1. β-Si3N4(0001) with surface group densities of 6.0 nm⁻² for NH2 and 6.0 nm⁻² for NH, etch step (*N)2(*NH)SiBr + HF(g) → (*N)2(*NH)SiF + HBr(g) (HF replacing Br), A_cell = 1.50 nm²: transition-state theory on HSE06-D3(BJ)//r²SCAN+rVV10 (remark: r2SCAN+rVV10 missed its lab check on barriers) log₁₀ of the barrier-crossing rate (s⁻¹ per free site) from the gas phase at 250 °C and 1 Torr -5.7, log₁₀ of the barrier-crossing rate (s⁻¹ per free site) from the gas phase at 600 °C and 1 Torr -2.0, log₁₀ of the surface reaction rate constant k (s⁻¹) from the adsorbed state at 25 °C -13.4, log₁₀ of the surface reaction rate constant k (s⁻¹) from the adsorbed state at 250 °C -1.8, log₁₀ of the surface reaction rate constant k (s⁻¹) from the adsorbed state at 600 °C 4.4
2. CH2C(C)C(C)CH2 adsorbed on Ru(10-15): rev-vdW-DF2 (remark: this method missed its lab check) E_form using CH4 gas and H2 gas as references 4.71 eV
3. t-Hf0.5Zr0.5O2 (110) slab in vacuum (P42/nmc, 6 cation layers), indexing cell 3.6 × 3.6 × 5.2 Å, alternate-plane Hf/Zr order, adsorbate per face: 2 O as peroxide per 26 Å²: r²SCAN+rVV10 (remark: not checked against measurements; it may have no barrier to the lower form; only metastable; the k-mesh can miss a band edge) electron affinity (EA) based on the bulk conduction band edge, averaged over the top and bottom surfaces 4.78 eV
4. C2H6(ads) → C2H5(ads) + H(ads) on Si-terminated RhSi(011) (MnP type, axes b < a < c): optB88-vdW//rev-vdW-DF2 (remark: the same calculation in rev-vdW-DF2 missed its lab check) energy barrier for the surface reaction from the adsorbed initial state 1.23 eV, transition-state energy referenced to the vapor-phase reactant 0.91 eV
5. amorphous In-Ga-Zn-O (In:Ga:Zn = 1:1:4), 16 O atoms (those within 4 Å of the defect) at an O vacancy holding two H (charge 0; as two H on metals; the missing O was bonded to 2 Ga and 1 Zn; nearest metals Zn at 1.9 Å, Ga at 1.9 Å, Ga at 2.1 Å, Ga at 3.0 Å and Ga at 3.1 Å): r²SCAN (remark: not checked against measurements; a learned potential made the glass; includes a lasting rearrangement of the glass) average O 1s XPS binding-energy shift (initial-state approximation, referenced to the same atoms without the defect) 0.06 eV
6. gaseous Mg(SH)2, name: bis(sulfanyl)magnesium: ωB97M-V//ωB97X-D3(BJ) ΔE_relax (cation, neutral geometry → cation geometry) -0.40 eV, energy change on structural relaxation of the anion after vertical electron attachment -0.54 eV
7. tricarbonyl(2,3-dimethylbutadiene)ruthenium adsorbed on amorphous SiO2 with 2.1 OSiMe3 and 2.1 OH per nm², intact molecule, surface coverage 0.69 nm^-2: ωB97M-V//r²SCAN+rVV10 (remark: not checked against measurements; one small patch, and a learned potential made the glass; the surface is metastable, as it has a lower form) binding energy to the surface (negative if bound) -0.83 eV
8. (Li, Nb)-codoped w-GaN with Li on 16.7% and Nb on 16.7% of cation sites, zero external stress, random alloy modelled by one Ga32Li8Nb8N48 SQS, no domain walls: r²SCAN+rVV10 (remark: not checked against measurements; the gap is narrow, which makes responses unsure) stiffness matrix element C11 248 GPa, stiffness matrix element C12 113 GPa, stiffness matrix element C13 85 GPa, stiffness matrix element C33 198 GPa, stiffness matrix element C44 71 GPa
9. near-interface O vacancy in Al2O3/GaN(0001), Al2O3/GaN interface #2 (N-polar, (000-1)), 1.1 Å on the amorphous Al2O3 side, bonded to 3 Al: HSE (remark: one site in one model; one charge is only metastable; the glass itself may hold the carrier; the defect moves or rebonds away from this site; this method missed its lab check) vertical transition level relative to the valence band maximum of GaN, q = -1 → 0 3.10 eV, lattice relaxation energy following the vertical -1 → 0 transition 0.67 eV, ΔQ = (Σ m_i ΔR_i²)^½ between charge states 0 and -1 2.6 amu^½ Å
10. the reaction Mo(CH3NCH2)(N(CH3)2)3* → Mo(N(CH3)2)3* + CH3NCH2* on Mo/N-terminated β-Mo2N(001): r²SCAN+rVV10//rev-vdW-DF2 (remark: this method puts whole depositions too far uphill) reaction energy E_rxn, non-interacting separate adsorbates -1.45 eV
11. low-density amorphous structure of InGaZnO4 at 4.75 grams per cubic centimetre, O atom (bonded to 1 Ga and 2 Zn; 3.86 Å from the defect) at an O vacancy holding two H (charge +2; as one H on metal and a hydroxyl; the missing O was bonded to 2 In and 1 Ga; nearest metals Ga at 1.7 Å, In at 2.0 Å, In at 2.4 Å, Ga at 3.3 Å and Zn at 3.8 Å): LAK on r²SCAN geometries (remark: such values missed their lab check; a learned potential made the glass) electric quadrupole coupling constant C_Q of the O-17 nucleus 5.07 MHz
12. the first intermediate in the aqueous cleavage of the V-O bond of VO(OH)2-OVO(OH)2 (a cluster model of V2O5) by F⁻, 3 further explicit waters, etchant at 1 mol/L, a path on which the metal first binds the new group; at this point: with the bond whole and a new group other than water on the metal: B3LYP-D4/C-PCM length of the V–O bond to the leaving group 1.778 Å, new V–F bond length 1.796 Å, angle between the newly formed bond and the leaving-group bond 110 degrees
13. bare monoclinic HfO2(001), ordered monolayer of the phosphonic acid C10H6F17O3P (R-PO(OH)2 → RPO3H* + H*, R = 1H,1H,2H,2H-perfluorodecyl, H* on a surface anion), 2.53 molecules per nm², 2 per cell: r²SCAN+rVV10 on rev-vdW-DF2 geometries (remark: not checked against measurements; protons moved, so the layer isn't quite the equation's product; includes a rearrangement of the surface) energy of reaction per attached molecule starting from the unfunctionalised substrate and the gas (negative if downhill) -5.15 eV
14. 4H-SiC, carbon-site germanium, 4H, C(h) site, charge state +2, 2 unpaired electrons, free-carrier scattering neglected, defect concentration 1×10²⁰ cm⁻³: PBEsol (partly with r²SCAN force constants) + T-matrix and Boltzmann transport (remark: the same calculation in r2SCAN missed its lab check on dopants that give free carriers; leaves out scattering by the defect's spin or reorientation; rough, as its electronic state depends on the k-points; the force constants are rough; sensitive to a small gap between the defect's levels) mean phonon-defect scattering rate at 2 THz (mass perturbation only) 0.45 ns⁻¹, mean phonon-defect scattering rate at 3 THz (mass perturbation only) 2.9 ns⁻¹, mean phonon-defect scattering rate at 4 THz (mass perturbation only) 14 ns⁻¹, mean phonon-defect scattering rate at 6 THz (mass perturbation only) 220 ns⁻¹, mean phonon-defect scattering rate at 8 THz (mass perturbation only) 88 ns⁻¹, mean phonon-defect scattering rate at 12 THz (mass perturbation only) 65 ns⁻¹
15. MgO (space group Fm-3m, No. 225), under (111)[1-10] shear, all other stress components relaxed: r²SCAN (remark: past the first instability in r2SCAN) strain along the plane normal under 17.5% shear 2.4 %, strain along the plane normal under 21% shear 3.4 %, strain along the plane normal under 24.5% shear 4.3 %, strain along the plane normal under 26.2% shear 4.8 %, strain along the plane normal under 28% shear 5.3 %, strain along the plane normal under 31.5% shear 6.3 %
16. WI4 adsorbed on the Si-terminated (112) surface of tetragonal WSi2: rev-vdW-DF2 (remark: the surface itself rearranges; some starts fell apart, so it may be short-lived) d(W_ads–Si_surf), shortest 2.46 Å, shortest bond from adsorbate W to surface W 2.55 Å, d(I_ads–Si_surf), shortest 2.62 Å, longest W–I bond in the adsorbed species 3.13 Å
17. CHC-covered W(110), slab cell with a surface area of 1.14 nm²: rev-vdW-DF2 surface work function at 0.9 adsorbates/nm² 4.90 eV, adsorbate Bader charge, averaged over the adlayer, at 0.9 adsorbates/nm² -1.44 e, surface work function at 1.8 adsorbates/nm² 4.78 eV, adsorbate Bader charge, averaged over the adlayer, at 1.8 adsorbates/nm² -1.45 e, surface work function at 2.6 adsorbates/nm² 4.64 eV, adsorbate Bader charge, averaged over the adlayer, at 2.6 adsorbates/nm² -1.45 e
18. wurtzite AlN with Ca on 16.7% of the cation sites and Si on 16.7% of the cation sites, (0001) film at -1% biaxial strain, one quasi-random Al32Ca8Si8N48 cell: GGA-PBEsol (remark: not checked against measurements) static k value perpendicular to the c-axis at fixed strain 9.50, static relative permittivity ε_r along c at constant strain 11.49
19. the reaction CH4* → CH3* + H* on Mo(110) precovered with 7.1 CH3 per nm², 1.12 nm² cell: optB88-vdW//rev-vdW-DF2 (remark: not checked against measurements) reaction energy E_rxn, non-interacting separate adsorbates 0.12 eV
20. GaN (space group P6_3mc, No. 186), (0001) Shockley partial with b = 1/3⟨1-100⟩ and 30° character, Burgers vector 1/3⟨1-100⟩, line along ⟨11-20⟩, glide plane (0001), core structure: Ga core: glide set, with its core atoms paired along the line; N core: glide set, unreconstructed, dipole array with cores 15 Å apart: dielectric-dependent r²SCAN hybrid on r²SCAN geometries (remark: the same calculation in HSE06 missed its lab check; the cell has little or no gap, so it may not be converged) highest occupied level relative to the bulk VBM, over both cores (bulk band gap 3.7 eV) 1.29 eV, lowest unoccupied state above the bulk valence band maximum, over both dislocation cores, for a bulk band gap of 3.7 eV 2.39 eV
21. gas-phase dissociative electron attachment e⁻ + CoMe(CO)2 → Co(CO)2⁻ + CH3: r²SCAN-D4//ωB97X-D3(BJ) (remark: not checked against measurements; a ground state's spin is unsure) 0 K thermochemical threshold energy 0.75 eV
22. free pair of neutral scandium and rubidium atoms, lowest-energy state found, with respect to the isolated atoms: scalar-relativistic LDA (remark: not checked against measurements) pair interaction energy at an interatomic distance of 1.2 Å 61.31 eV, pair interaction energy at an interatomic distance of 1.3 Å 42.21 eV, pair interaction energy at an interatomic distance of 1.4 Å 29.12 eV, pair interaction energy at an interatomic distance of 1.5 Å 20.04 eV, pair interaction energy at an interatomic distance of 1.6 Å 13.71 eV, pair interaction energy at an interatomic distance of 1.8 Å 6.293 eV
23. S substituting for Al at the Σ7 (321)[-111] symmetric tilt grain boundary in CsCl-type RuAl, one solute atom per 1.00 nm²: GGA-PBEsol (remark: not checked against measurements) segregation energy at the most stable site, relative to a substitutional site in bulk RuAl (negative = favorable segregation) -0.90 eV
24. Si(100)-2×1 with the dangling bond of every dimer atom saturated by one H, etch step (*Si)SiBr3 → *SiBr + SiBr2(g) (SiBr2 leaving; once the site has reacted with 2 HBr), A_cell = 1.18 nm²: rev-vdW-DF2//r²SCAN+rVV10 (remark: r2SCAN+rVV10 missed its lab check on barriers; the saddle may be that of another motion) activation barrier 1.23 eV, overall energy barrier (largest increase from any state to a subsequent one, including desorption) 1.52 eV
25. slab model of the antipolar orthorhombic Pbca ZrO2 (001) surface (free-standing, 8 cation layers), indexed with a = 10.1 Å, b = 5.3 Å, c = 5.1 Å, no adsorbates: r²SCAN+rVV10 (remark: not checked against measurements) separation of cation layers 1 and 2 (layer 1 outermost, mean of the two faces) 2.504 Å, separation of cation layers 2 and 3 (layer 1 outermost, mean of the two faces) 2.543 Å, separation of cation layers 3 and 4 (layer 1 outermost, mean of the two faces) 2.540 Å, separation of cation layers 4 and 5 (layer 1 outermost, mean of the two faces) 2.540 Å
26. the reaction Al(CH2CHCH2)Cl2* → Al(CH2CHCH2)Cl* + Cl* on Al/Rh-terminated RhAl(110): rev-vdW-DF2 (remark: this method missed its lab check) energy barrier for the surface reaction from the adsorbed initial state 0.16 eV, transition-state energy referenced to the vapor-phase reactant -2.40 eV
27. a-Si2N2O, one Ne atom: transition-state theory on rev-vdW-DF2 on r²SCAN+rVV10 geometries (remark: not checked against measurements; a learned potential made the glass; uncertain by an order of magnitude or more; a real film may be far more permeable) common logarithm of the infinite-dilution permeability in mol m⁻¹ s⁻¹ Pa⁻¹ at T = 25 °C (median of 5 supercells) -46.8, common logarithm of the infinite-dilution permeability in mol m⁻¹ s⁻¹ Pa⁻¹ at T = 200 °C (median of 5 supercells) -34.6, common logarithm of the infinite-dilution permeability in mol m⁻¹ s⁻¹ Pa⁻¹ at T = 400 °C (median of 5 supercells) -28.5, common logarithm of the infinite-dilution permeability in mol m⁻¹ s⁻¹ Pa⁻¹ at T = 900 °C (median of 5 supercells) -22.2
28. B4 ZnO, oxygen monovacancy neighboring oxygen-site nitrogen, charge +2, spin 1/2, about Cs symmetry, nucleus: Zn with 1 N at 1.94 Å and 3 O at 1.98 Å, 1.94 Å from the atom with the most spin: PBEsol on HSE06 geometries ⁶⁷Zn electric quadrupole coupling e²qQ/h -14.0 MHz, integrated spin magnetization in the atom's Voronoi volume 0.019 electrons
29. amorphous In-Ga-Zn-O (In:Ga:Zn = 1:2:1), O atom (bonded to 2 In, 1 Ga and 1 Zn; to 2 In and 1 Ga without the defect; 2.44 Å from the defect) at an O vacancy holding one H (charge -1; as H on metal; the missing O was bonded to 1 In and 2 Ga; nearest metals In at 1.6 Å, Ga at 1.7 Å, Ga at 2.0 Å, Zn at 3.4 Å and In at 3.8 Å): r²SCAN (remark: such values missed their lab check; a learned potential made the glass; metals trap two of the electrons, and in HSE06 such forms are almost never as stable as charge +1) electric quadrupole coupling constant C_Q of the O-17 nucleus 4.23 MHz, electric-field-gradient (EFG) asymmetry η 0.77
30. gaseous MgS, name: magnesium monosulfide: ωB97M-V//ωB97X-D3(BJ) (remark: not checked against measurements) vertical ionization energy 7.68 eV, adiabatic ionisation potential (AIP) 7.59 eV, vertical electron affinity 1.95 eV, EA_ad 2.01 eV, first VDE of the corresponding monoanion 2.03 eV
31. TaBr5 + SiCl2 → Ta(SiBrCl2)Br4 (insertion, gas phase): ωB97M-V//ωB97X-D3(BJ) (remark: this method missed its lab check on transition metals' reaction enthalpies; the bond is only partly broken in the product) enthalpy change of the reaction at 298 K -116.6 kJ mol⁻¹, ΔG of reaction at 100 °C and 1 bar -49.6 kJ mol⁻¹, ΔG of reaction at 200 °C and 1 bar -30.8 kJ mol⁻¹, ΔG of reaction at 300 °C and 1 bar -12.0 kJ mol⁻¹, ΔG of reaction at 400 °C and 1 bar 6.7 kJ mol⁻¹
32. O at the Ir(111)/TaN(0001) coincidence interface with N-terminated WC-type TaN, 1 solute per 1.02 nm², 16:13 surface unit cell match, twist angle 13.9°, TaN strain 2.7% and 2.7%: r²SCAN (remark: this method missed its lab check; an idealized interface, with no sites tried inside the TaN; the fracture surfaces are metastable; the host has moments that may be an artifact) change in Griffith work of interfacial separation per solute atom (Rice-Wang, negative if embrittling), solute on the TaN fracture surface -3.31 eV, W_sep(segregated) − W_sep(clean) per unit area, solute on the TaN fracture surface -0.52 J m-2